With PBEsol, on the structure from r²SCAN+rVV10, we obtain for DySbTe3 in R3m an ε∞ (PBEsol) of 18.63.